First-principles data

Compound; Symmetry; Theory; ρ_calc [g/cm3]; Energy above the convex hull of competing phases [meV atom⁻¹]; Atomization energy per atom [eV per atom]
orthorhombic Br2 N1 Nb1; Imm2; r²SCAN+rVV10; 4.60; 294; 4.40
Sr(OH)2; P-3m1; r²SCAN+rVV10; 3.25; 23; 4.45
trigonal Cl3 Sn1; P312; DFT-r2SCAN; 2.83; 12; 2.91
Li3WO3N; Pmn21; DFT-r2SCAN; 4.97; 2; 5.24